Simulation summary

compound, symmetry, case, theory, remark, result
ordered W0.5Mo0.5Pt, P4/mmm, "neutral Mo-site vacancy, 32-site supercell, all Δμ = 0 relative to the elemental phases", HSE06, doubtful: it includes the strain energy of another functional's geometry, defect formation enthalpy ΔHf 1.82 eV
ordered Ba0.5Sr0.5SnSe2, P2/m, "Bi on the Se site (next to 1 Ba, 3 Sn and 2 Sr), 1 of 16 replaced", AM05, doubtful: it includes the strain energy of another functional's geometry, substitution energy 2.39 eV
Hf2CrN3 (001) surface, Immm, 9.2 Å thick, N12, -, E_vac − EF 3.32 eV
Cu8Sb, I4/mmm, "neutral H interstitial, 27-site supercell", PBEsol, -, density of states within about 0.4 eV of the Fermi energy 0.300 states/eV per atom
CoAu8 (100) surface, I4/mmm, 17.4 Å thick, r2SCAN, not the ground state, net magnetization 0.24 μ_B/atom
CdZn2S2Te (11-20) surface, P3m1, 10.2 Å thick, SG4, -, calculated lowest direct band-gap energy E_dir 1.352 eV
Ag12InAu3, Fmm2, -, SG4, -, calculated band gap Eg 0.00 eV
PtPd5, P-6m2, -, HSE06, doubtful: it includes the strain energy of another functional's geometry, formation energy per atom 0.03 eV atom⁻¹
ordered SrAu2Ga1.5Al0.5, C222, -, PBEsol, -, density of states within about 0.4 eV of the Fermi energy 0.436 states/eV per atom
Sc4ZrAg (101) surface, P4/mmm, 9.3 Å thick, PBEsol, -, calculated band gap Eg 0.00 eV
ordered Mo0.75W0.25O3, Cm, -, rev-vdW-DF2, -, alloy formation enthalpy from the P21/m parent compounds MoO3 and WO3 1.708 meV atom⁻¹
CoAlCl6, -, "Zn on the Co site in a sheet, 1 of 4 replaced", r2SCAN, "doubtful: the cells may be in different spin or electronic states, so their differences needn't come from the stated change", net μ_spin per cell 11 μB; largest single-site spin moment (m_max) 2.793 μB
Hf3SiN (110) surface, Cmcm, 9.6 Å thick, r2SCAN+SOC, -, density of states within about 0.2 eV of the Fermi energy 0.596 states/eV per atom
Hf3Zr4TaN8, R-3m, "Pb on the Zr site (site 1 of 2), 1 of 8 replaced", PET-OMat-S (machine-learned potential), -, substitution energy 5.82 eV
Mg3IrCu, Cmcm, "(010) surface, 16.4 Å film", r2SCAN, -, ⟨dNN⟩ 2.641 Å; slab thickness between the outermost nuclei 14.11 Å; minimum nearest-neighbour distance 2.615 Å
Ni6HfGe4, P-6m2, -, r2SCAN, -, lattice parameter a 6.747 Å; lattice constant c 3.616 Å
HgZn6S5Se2, R3m, "neutral Zn-site vacancy (site 4 of 6), 42-site supercell, all Δμ = 0 relative to the elemental phases", r2SCAN+SOC, doubtful: it includes the strain energy of another functional's geometry, defect formation enthalpy ΔHf 4.30 eV
Sr2CaRuO6, P21/c, "Bi substituting for Ru, 1 in 4", PBEsol, -, density of states within about 0.4 eV of the Fermi energy 0.335 states/eV per atom; spin polarization near the Fermi level 63.62 %; net μ_spin per cell 4.998 μB; largest single-site spin moment (m_max) 0.903 μB
ZrAu2Al2, -, "thin (100)-oriented layer, ~8 Å thick, outermost Al replaced by Ga", PBEsol, "doubtful: the cells may differ in a second way, such as a distortion that only some of them made, so their differences needn't come from the stated change", E_vac − EF 4.36 eV
ScAgF4, P21/c, -, LDA, doubtful: it includes the strain energy of another functional's geometry, formation energy per atom -3.16 eV atom⁻¹
CdHg2ZnS4, I-42m, "Ga substituting for Zn, 1 in 4", HSE06, doubtful: it includes the strain energy of another functional's geometry, substitution energy 0.94 eV
ordered Hf0.5Zr1.5N (010) surface, Amm2, 15.2 Å thick, rev-vdW-DF2, -, E_vac − EF 3.55 eV
Sn3GeSi2, Cm, -, HSE06, -, calculated widest gap in the density of states around EF 0.642 eV; calculated highest occupied to lowest unoccupied eigenvalue gap 0.642 eV
YMnPdSi2, I-4m2, -, r2SCAN, -, lattice parameter a 4.046 Å; lattice constant c 9.794 Å; density 6.347 g/cm^3; ⟨dNN⟩ 2.513 Å; minimum nearest-neighbour distance 2.362 Å
Hf4ZnAlN2, P-6m2, "neutral N-site vacancy, 32-site supercell, all Δμ = 0 relative to the elemental phases", r2SCAN, doubtful, defect formation enthalpy ΔHf 4.74 eV
WSTe, Pmma, "2D sheet, 2-layer slab", HSE06+D3, -, ⟨dNN⟩ 2.491 Å; z_max − z_min of the atomic positions 10.56 Å; mean layer spacing 6.860 Å
rhombohedral BaBiO3 (11-20) surface, -, 9.3 Å thick, HSEsol, -, calculated lowest direct band-gap energy E_dir 2.207 eV
Pd3Ni3Ag2Sn4, P2/m, "neutral Pd-site vacancy (11-fold site), 24-site supercell", PBEsol, -, density of states within about 0.4 eV of the Fermi energy 0.408 states/eV per atom
Zr3In, I4/mmm, "neutral In-on-Zr antisite (site 1 of 2), 36-atom cell, Zr-rich", r2SCAN+D3(BJ)-ATM, doubtful: it includes the strain energy of another functional's geometry, defect formation enthalpy ΔHf 1.06 eV
Sc2CuAgO4, C2/m, -, SevenNet-0 (machine-learned potential), -, bulk elastic modulus 127 GPa
Ge2Si3, I41, "Ga substituting for Si (next to 1 Ge and 3 Si), 1 in 24", PBEsol, doubtful, substitution energy 0.45 eV
A15 Ta3Au, Pm-3n, "Na substituting for Au, 1 in 8", r2SCAN, -, lattice parameter a 5.216 Å; average of the 12 shortest interatomic distances from the doping site 2.908 Å; relative change in volume per atom 0.317 %